Within r2SCAN, Sc4CO3 in Pm-3m, #221 is found to have a field gradient Vzz (C) of 0.00 ×10²¹ V/m², a field gradient Vzz (O) of 1.32 ×10²¹ V/m², a field gradient's asymmetry (O) of 0.00, a quadrupole coupling size (O) of 0.820 MHz and a highest NQR line (O) of 0.246 MHz.

Within r2SCAN, Zn5IrY6 in Cmmm, #65 is found to have a formation energy of -0.50 eV/atom.